First-principles data

Ba5OSb2Te in P4/mmm
functional: r2SCAN meta-GGA
energy of formation: -1.83 eV per atom

titanium disulphide (TiS2) in P21/c
functional: PET-OMAD-S (machine-learned potential)
energy of formation: -1.26 eV per atom
lab value: TiS2 (hexagonal, P-3m1): formation enthalpy = -407.1 kJ/mol (298 K)

CdMg2Te4Zn in Pmm2
functional: HSE06 hybrid DFT
energy of formation: -0.81 eV per atom

Br4CoLi in I-4
functional: GGA-PBEsol
energy of formation: -0.77 eV per atom

Ca3F3N in P21/m
functional: DFT-LDA
energy of formation: -3.10 eV per atom

Ba2Ni3 in P-3m1
functional: OFR2
energy of formation: -0.06 eV per atom

I6InNa2Y in R3
functional: PET-OMAD-S (machine-learned potential)
energy of formation: -1.28 eV per atom

N3Ru5W in P3m1
functional: optB88-vdW
remark: doubtful: it includes the strain energy of another functional's geometry
energy of formation: 0.32 eV per atom

Ca2PbCl6 in C2/m
functional: DFT-LDA
energy of formation: -2.18 eV per atom

SSnY2 in R-3m
functional: HSE06 hybrid DFT
energy of formation: -1.46 eV per atom

Ba3S2Se4Sr3 in C2
functional: HSE06 hybrid DFT
energy of formation: -2.27 eV per atom

BGa5InP7 in R3m
functional: PET-OMAD-S (machine-learned potential)
energy of formation: -0.24 eV per atom

Ag2Ir5 in I4/mmm
functional: PET-MAD-S 1.6 (machine-learned potential)
energy of formation: 0.13 eV per atom

AlCoPt2 in P4/mmm
functional: r²SCAN+rVV10
energy of formation: -0.61 eV per atom

PdPtTi2 in P4/mmm
functional: optB86b-vdW
energy of formation: -0.74 eV per atom

BaLaNiO4 in I4mm
functional: HSE06 hybrid DFT
energy of formation: -2.34 eV per atom